rhombohedral WMo (R3̄m, rhombohedral) was studied in PBEsol, where its mean atomic volume equals 15.9 Å³/atom.